Simulation summary

We ran r2SCAN meta-GGA on Au₃MoZn₂ (space group P4/mmm, tetragonal) and found that its c-axis resistivity–mean free path product is 18.81 10⁻¹⁶ Ω m². We ran PET-OMat-S (machine-learned potential) on ordered Mg₀.₅Zn₀.₅S₀.₅Se₀.₅ (space group P6₃mc, hexagonal) and found that its cell volume per atom is 23.4 A^3/atom. We ran r2SCAN meta-GGA on Ca2V2O7 (space group P-1) (+3% uniaxial strain along [010], other dimensions held) and found that its static relative permittivity is 14.8. When Ir3Zn (space group P4/mmm) is calculated with r2SCAN meta-GGA, the ρ_calc is 18.99 g/cm^3, the mean distance to the closest neighbouring atom is 2.691 Å, the lattice constant a is 2.733 Å, the lattice parameter c is 7.519 Å and the ⟨d⟩ from the Ir site to its 12 NNs is 2.706 Å. We ran HSE06 hybrid DFT on CaN₆ (space group P2₁/m, monoclinic) and found that its calculated band gap is 4.70 eV. We ran BEEF-vdW on Ga₂Hf₃N₂Nb (space group P3m1, trigonal) and found that its E_form is -0.97 eV atom⁻¹. We ran PET-OMAD-S (machine-learned potential) on ordered Al₀.₆Ga₀.₄Sb₀.₄As₀.₆ (space group Cm, monoclinic) (-0.5% biaxial strain in the (001) plane) and found that its energy difference ΔE with respect to the unstrained lattice is 0.392 meV per atom and its half-trace of the in-plane stress tensor (compression negative) is -0.518 GPa. When OsTl₂ (space group I4/mmm, tetragonal) is calculated with vdW-DF3-opt1, the DOS near E_F (about ±0.2 eV) is 1.022 states/eV per atom and the average v_F is 2.966 10⁵ m/s. We ran PET-OMat-S (machine-learned potential) on BeTe₂Zn (space group Cm, monoclinic) and found that its cell volume per atom is 26.0 A^3/atom. When Mg2Cd3SeTe4 (space group R3m) (+2.4% biaxial strain in the (10-10) plane) is calculated with r2SCAN meta-GGA, the frequency of the lowest Γ-point optical mode (negative values denote imaginary frequencies) is 22.42 1/cm. When Cs₂F₆IrNa (space group Fm3̄m, cubic) is calculated with WC (remark: doubtful: it includes the strain energy of another functional's geometry), the E_form is -2.31 eV atom⁻¹. When In3Al2SbSe6 (space group C2/m) is calculated with r2SCAN meta-GGA (remark: without LO-TO splitting), the highest optical phonon frequency at Γ is 286 1/cm. We ran r2SCAN meta-GGA on ordered PtGe₀.₅Si₀.₅ (space group Pmn2₁, orthorhombic) (on the lattice of Ni2GeSi) and found that its electron-phonon coupling strength λ is 0.298 and its electron mean free path at 300 K is 13.52 nm. We ran HSE06 hybrid DFT on AlAuTa₂ (space group Cmm2, orthorhombic) (on the lattice of Ta2AuZn) and found that its calculated band gap is 0.00 eV. When ordered CdS₀.₅Se₀.₅ (space group P4̄m2, tetragonal) (+4.5% biaxial strain in the (110) plane) is calculated with B3LYP, the calculated band gap is 1.64 eV. We ran HSE06 hybrid DFT on Rh₄Ti (space group I4/m, tetragonal) and found that its calculated band gap is 0.00 eV.